First-principles data

HSE run on an O vacancy with added 2 H near the interface of amorphous Al2O3 on amorphous InGa3Zn2O8, 0.4 Å into the amorphous Al2O3 from interface 2 (remark: one site in one model; one charge is only metastable; includes a wider rearrangement of the stack; this method missed its lab check) finished: (+2/+1) charge transition level above the VBM of amorphous InGa3Zn2O8 = 5.81 eV, (+2/0) charge transition level above the VBM of amorphous InGa3Zn2O8 = 3.50 eV
HISS run on an O vacancy with added N near the interface of amorphous HfO2 on amorphous InGa3Zn2O8, 0.7 Å into the amorphous InGa3Zn2O8 from interface 1 (remark: one site in one model; a metastable level in HSE06; the glass itself may hold the carrier; includes a wider rearrangement of the stack; the same calculation in HSE06 missed its lab check) finished: (+1/0) charge transition level above the VBM of amorphous InGa3Zn2O8 = 3.46 eV